1. ordered In$_{0.25}$Al$_{0.75}$Sb [P$\bar{4}$m2, no. 115], Te$_{\mathrm{Sb}}$ (next to 4 Al), on 1 of 16 sublattice sites: HSE06 calculated widest gap near the Fermi level 1.324 eV, calculated gap between filled and empty levels 0.000 eV
2. Cr$_4$VTe$_8$ [P$\bar{3}$m1, no. 164], Ti$_{\mathrm{Cr}}$ (8-fold site), on 1 of 8 sublattice sites: N12 (remark: doubtful: it includes the strain energy of another functional's geometry) substitution energy -1.60 eV
3. KNaTeBr$_6$ (11$\bar{2}$0) surface [P312, no. 149], film thickness 11.0 Å: PBEsol ionization energy 6.14 eV
4. KTlCl$_2$ (11$\bar{2}$0) surface [R3m, no. 160], film thickness 8.7 Å: PBEsol surface energy 0.18 J/m²
5. GeSi5 [Pmn21], Ga substituting for Ge, 1 in 4: SCAN+rVV10 (remark: doubtful: it includes the strain energy of another functional's geometry) substitution energy 0.75 eV
6. V$_2$FeGa [Ama2, no. 40]: PET-OMat-S (machine-learned potential) volume 12.7 Å³ per atom
7. Zr2CoS4 [Cm], P substituting for S (site 4 of 4), 25% P: r2SCAN lattice constant a 13.67 Å, lattice constant b 3.688 Å, lattice constant c 6.381 Å, mean distance from the doped site to its nearest neighbour 2.271 Å, change in volume per atom 5.548 %
8. Al$_2$B$_5$N$_7$ [R3m, no. 160]: LDA (remark: doubtful: it includes the strain energy of another functional's geometry) formation energy -1.37 eV per atom